With r2SCAN+SOC, we obtain for a neutral Zn monovacancy (V_Zn) in Ag2BaSrZn2 in P-3m1, #164 (24-atom supercell) an electronic density of states near the Fermi level (within about 0.4 eV) of 0.624 states/eV per atom.
Calculations on a neutral O vacancy (5-fold site) in Mg6AlO8 in Fm-3m (60-atom cell) with AM05 yield an electronic density of states near the Fermi level (within about 0.4 eV) of 0.480 states/eV per atom.